First-principles data

DFT (PBE) predicts that a GaInTe5(100) slab [I-4, tetragonal] (7.9 Å film) has an electron affinity of 3.50 eV.

HSE06@PBE predicts that a GeO2(001) slab [P4_32_12, tetragonal] (7.3 Å film) has an electron affinity of 5.77 eV.

PBE+D3(BJ) gives a two-dimensional (2D) nanosheet of ordered SnSe0.5S1.5 [P-3m1, trigonal] (2 layers) an electron affinity of 5.25 eV.

DFT (PBE) predicts that an AlSc5N6(100) slab [C2/m, monoclinic] (6.6 Å film) has an electron affinity of 2.84 eV.

DFT (PBEsol) predicts that a ferroelectric NbLiO3(11-20) slab [R3c, rhombohedral] (10.3 Å film) has an electron affinity of 3.86 eV. In experiments on NbLiO3 (R3c), the electron affinity is 1.5 eV.

r²SCAN+rVV10 predicts that a sheet of Bi2BrI5 [Cm] (1 layer) (remark: doubtful) has an electron affinity of 3.93 eV.

HSE06@PBE predicts that a GaIn2P3(010) slab [Imm2, orthorhombic] (18.2 Å film) has an electron affinity of 3.75 eV.

DFT (PBE) gives a two-dimensional (2D) nanosheet of WSeS [C2/m, monoclinic] (3 layers) an electron affinity of 3.79 eV.

r²SCAN+rVV10 gives a sheet of Ge2SeTe [P21/m] (2 layers) an electron affinity of 3.46 eV.

TPSS predicts that the (110) surface of Li2ClBr [P4/mmm] (21.4 Å film) has an electron affinity of 1.31 eV.

HSE06@PBE predicts that a two-dimensional (2D) nanosheet of BiSbSTe2 [R3m, rhombohedral] (1 layer) (remark: doubtful) has an electron affinity of 4.05 eV.

HSE06@PBE predicts that a two-dimensional (2D) nanosheet of HAlS2 has an electron affinity of 3.11 eV.

PBE+D3(BJ) gives a two-dimensional (2D) nanosheet of ordered BiSbSe1.5Te1.5 [Cm, monoclinic] (3 layers) (remark: doubtful) an electron affinity of 5.07 eV.

DFT (PBEsol) predicts that an ordered Mg0.2Zn0.8S0.2Se0.8(11-20) slab [R3m, rhombohedral] (6.0 Å film) has an electron affinity of 3.61 eV.

DFT (PBEsol) gives a (110)-oriented film of InAs (about 9 Å thick, with P for the outermost As) an electron affinity of 4.23 eV.

DFT (PBE) predicts that an ordered Sn0.5Ge0.5(110) slab [F-43m, cubic] (4.3 Å film, hydrogen-capped) has an electron affinity of 3.52 eV.